First-principles data

Br3 Pu1 (C2/m, No. 12) / r2SCAN+rVV10 / saturation magnetization 0.49 T
Ag1 Zn3 Zr4 (P4/mmm, No. 123) / r2SCAN / colour parameter L* 78 / CIELAB a* (+ red, − green) 1 / CIELAB b* 2 / CIELAB chroma 2
Cu3 Y2 (Cmcm, No. 63) / r2SCAN / formation energy from the elements -0.23 eV per atom
Br4 I2 Rb2 Rh1 (Fmmm, No. 69) / HSE06 / calculated band gap in one spin channel 1.83 eV
Cu4 Ta1 Zn5 (P4/mmm, No. 123) / r2SCAN / 5d-projected electron count per Ta site in the occupied bands 4.5 / centroid of the occupied Ta 5d PDOS (E_F = 0) -2.16 eV / 3d-projected electron count per Cu site in the occupied bands 9.8 / centroid of the occupied Cu 3d PDOS (E_F = 0) -3.38 eV / 3d-projected electron count per Zn site in the occupied bands 10 / centroid of the occupied Zn 3d PDOS (E_F = 0) -7.66 eV
Ca7 In3 O2 (Cmmm, No. 65) / r2SCAN / hydrostatic bulk modulus 50.2 GPa
Au2 Ir1 La3 Mg3 (P-62m, No. 189) / r2SCAN / real dielectric function ε_1(633 nm) -9.6 / imaginary permittivity ε″ at 633 nm 17
Ge2 Ir1 La1 Y1 (C2/m, No. 12) / r2SCAN / absorption cross section per unit volume of a small sphere in water from 400 to 700 nm 16 μm²/μm³ / absorption cross section per unit volume of a small sphere in water from 700 to 1350 nm 7.0 μm²/μm³
CsAgC2 (P42/mmc) / r2SCAN / average Bader charge of Cs 0.84 e / average Bader charge of Ag 0.28 e / average Bader charge of C -0.56 e
Ca5 Fe4 Mn4 O24 Sr3 (Cm, No. 8) / r2SCAN+U / saturation magnetization 0.59 T / spin polarisation P(E_F) 98 %
O2 Sc3 Se2 (C2/m, No. 12) / r2SCAN / width of the hyperbolic region 0.34 eV / mean imaginary part of the interband dielectric function from 800 to 2500 nm 5.8
P2 Ru2 Y1 (I4/mmm, No. 139) / r2SCAN / imaginary part of the interband dielectric function at 3 eV 13 / imaginary part of the interband dielectric function at 5 eV 11